hybrid DFT (HSE06) run on RaSnO3 (space group P6_3/mmc) finished: computed minimum direct energy gap = 2.78 eV
DFT (r2SCAN) run on Co2ZrGe(331) (space group Fm-3m) finished: surface energy per unit area = 2.17 J/m^2
DFT (r2SCAN) run on Li23N8H(001) (space group Pmn2_1) finished: surface energy per unit area = 0.63 J/m^2
DFT (r2SCAN) run on Co2TaAl (space group P4/mmm) finished: Fermi velocity (RMS average) = 4.72 10⁵ m/s, plasma frequency for light polarized along a = 3.63 eV, plasma frequency along the b axis = 3.63 eV, plasma frequency along the c axis = 4.32 eV
B3LYP run on Au17GaAl18S36 (space group P-6m2) finished: net magnetization = 0.00 μB/atom
hybrid DFT (HSE06) run on LaOF (space group Pnma) finished: computed band gap = 6.10 eV
DFT (r2SCAN) run on Hf3Pt3CuInSn2 (space group Imm2), (112) surface finished: surface energy per unit area = 1.84 J/m^2
r2SCAN+U run on La4Ti4O12NF (space group F-43m) finished: density ρ = 5.64 g/cc, formation energy ΔEcp relative to the most competing phases = 138 meV/atom
r2SCAN+rVV10 run on α-ZrW2O8 finished: density ρ = 5.03 g/cc, formation energy ΔEcp relative to the most competing phases = 87 meV/atom, atomization energy per atom = 6.79 eV/atom; vs measured: density 5.072 g/cm³
DFT (r2SCAN) run on Sm3Os4Ge13 (space group Pm-3n) finished: ΔEf = -0.33 eV/atom
hybrid DFT (HSE06) run on Sr3Ca3CuNi4O15 (space group R3) finished: computed minimum direct energy gap = 2.74 eV
hybrid DFT (HSE06) run on Ba2FeTaO6 (space group Fm-3m) finished: computed band gap = 3.45 eV
DFT (r2SCAN) run on AgScSCl2 (space group P2_1/m) finished: ΔEf = -1.66 eV/atom
hybrid DFT (HSE06) run on Ca3MgCdO5 (space group Cm) finished: min[E_CB2(k) − E_CB1(k)] for k near the CBM (HSE06, up to 5 eV) = 2.67 eV
r2SCAN+rVV10 run on Li2InGaTe4(101) (space group I-4) finished: surface energy per unit area = 0.45 J/m^2
hybrid DFT (HSE06) run on Ti3Nb2WO14 (space group C2/m) finished: computed minimum direct energy gap = 3.66 eV, computed energy gap including spin-orbit interaction = 2.78 eV
DFT (r2SCAN) run on Hf2CuBeAl2 (space group C2/m) (remark: the magnetic order is undecided) finished: net magnetization = 0.24 μB/atom
hybrid DFT (HSE06) run on CaAgAsS3 (space group P2_13) finished: computed minimum direct energy gap = 3.74 eV
r2SCAN+U+rVV10 run on WB2O6 (space group P21212) finished: computed band gap = 3.67 eV
r2SCAN+rVV10 run on Sr2NbO4 (space group I4/mmm) finished: modulus of rigidity = 71 GPa, elastic modulus = 183 GPa
DFT (r2SCAN) run on Sr2ThIr8PbGe6Si2 (space group P4/mmm) finished: ΔEf = -0.67 eV/atom
DFT (r2SCAN) run on Ni5Zn2B2As (space group P4/mbm) finished: modulus of rigidity = 43 GPa, elastic modulus = 120 GPa
r2SCAN+rVV10 run on LiAgIn2S4 (space group I-42m) finished: bulk modulus B = 53 GPa
DFT (r2SCAN) run on Ti2MnFe2Si (space group Cmcm) finished: atomic volume = 13.0 Å^3/atom
r2SCANh run on Mg8TiBe8Sn15P32 (space group P-4) finished: computed energy gap including spin-orbit interaction = 1.75 eV, density ρ = 3.63 g/cc, formation energy ΔEcp relative to the most competing phases = 57 meV/atom
DFT (r2SCAN) run on Lu2Hf3 (space group P2_1/m) finished: modulus of rigidity = 48 GPa, elastic modulus = 120 GPa
DFT (r2SCAN) run on Mg3HgS4 (space group P-43m), Cu_{i} (remark: may include the filling of a band) finished: binding energy for single-Cu insertion = -1.70 eV
DFT (r2SCAN) run on Y2Ni2O7 (space group Fd-3m), (111) surface, no spin (remark: may be polar) finished: surface energy per unit area = 1.41 J/m^2
DFT (LDA) run on Ta6Ga2Ge9As(10-1) (space group C2) finished: surface energy per unit area = 1.78 J/m^2
DFT (r2SCAN) run on Sc3TaFe8 (space group P-4m2) finished: average vacancy-set energy = 3.10 eV
DFT (r2SCAN) run on Ti3Hg2C2 (space group R-3m) finished: density ρ = 9.37 g/cc, formation energy ΔEcp relative to the most competing phases = -22 meV/atom, atomization energy per atom = 5.02 eV/atom, DOS(EF) = 0.29 per eV per atom
r2SCAN+rVV10 run on HfGe11S24(102) (space group P2) finished: surface energy per unit area = 0.63 J/m^2